HfO2 covered by largely disordered Cd3Pd, with 2 O/nm² at the interface was studied in r2SCAN with HSE06 band edges (remark: a learned potential made the glass; doubtful), where its barrier height Φ_Bp equals 3.435 eV.
Within r2SCAN+rVV10 with HSE06 band edges, a hexagonal ZnO(11-20)/TiO2(112) [I4_1/amd] heterostructure is found to have a valence band offset E_v(ZnO) − E_v(TiO2) of 0.35 eV and a conduction band offset E_c(ZnO) − E_c(TiO2) of -0.72 eV. Measurements on the interface of TiO2 with ZnO find a valence band offset of 0.06 eV (ZnO's edge is the higher, nanostructure, ZnO nanosheets on rutile TiO2 nanowires, XPS) and a conduction band offset of 0.1 eV (ZnO's edge is the higher, nanostructure, ZnO nanosheets on rutile TiO2 nanowires, XPS and optical gaps).
Au(001) in contact with MgGa2O4(001) was studied in r2SCAN+rVV10, where its separation between the metal and substrate slabs equals 2.58 Å.
LaPd5 on diamond(001) was studied in r2SCAN with HSE06 band edges (remark: this method failed its lab check), where its barrier height Φ_Bn equals 4.14 eV and its barrier height Φ_Bp equals 1.15 eV.
F-43m AlSb(110) on P4mm PbTiO3(210) was studied in r2SCAN+rVV10 with HSE06 band edges, where its valence band offset E_v(AlSb) − E_v(PbTiO3) equals 2.26 eV and its conduction band offset E_c(AlSb) − E_c(PbTiO3) equals 0.95 eV.
ZrO2 covered by Ta3Zr was studied in r2SCAN meta-GGA (remark: a learned potential made the glass), where its vacuum work function of the separated metal slab equals 3.700 eV and its unrelaxed work of separation equals 3.948 J/m2.
a cubic NiMnSb(110) contact to cubic TiCoSb(110) was studied in r2SCAN+rVV10 with HSE06 band edges (remark: this method failed a lab check: a barrier's change between two metals on one substrate), where its barrier height Φ_Bn equals 0.65 eV and its barrier height Φ_Bp equals 0.75 eV.
Within r2SCAN meta-GGA, HfO2 covered by crystalline TaZrC2 (remark: a learned potential made the glass) is found to have a vacuum work function of the separated metal slab of 3.255 eV and an unrelaxed work of separation of 1.835 J/m2.
a tetragonal WSi2(001) contact to SiO2(110) [I-42d] was studied in r2SCAN+rVV10 with HSE06 band edges (remark: this method failed a lab check: a barrier's change between two metals on one substrate), where its barrier height Φ_Bn equals 3.29 eV and its barrier height Φ_Bp equals 4.53 eV. In experiments on WSi2 on SiO2 (amorphous), the Schottky barrier for electrons is 3.9 eV (film, SiO2 electron affinity taken as 0.9 eV, C-V).
Within HSE06 hybrid DFT, Hf occupying the Si site at the SiO2/Si(001) boundary, abrupt model (1.69×10¹⁴ atoms/cm²) (remark: energies inside the oxide are probably several eV too high; an idealized interface; this method failed its lab check) is found to have an energy on the substitutional site in the interior of Si relative to the main interface site of 4.07 eV, an E(X_Si, interface) − E(X, main interface site) of 0.00 eV and an energy difference ΔE (Si site in the bulk-like region of SiO2 minus main interfacial site) of 0.27 eV.
a cubic LaP(100)/SiO2(001) [I-42d] stack was studied in r2SCAN+rVV10, where its shortest distance across the interface equals 2.14 Å.
a tetragonal InGaSb2(100) [zincblende (110)]/tetragonal ZnGeP2(110) heterostructure was studied in r2SCAN+rVV10 with HSE06 band edges, where its valence band offset E_v(InGaSb2) − E_v(ZnGeP2) equals 0.62 eV and its conduction band offset E_c(InGaSb2) − E_c(ZnGeP2) equals -1.13 eV.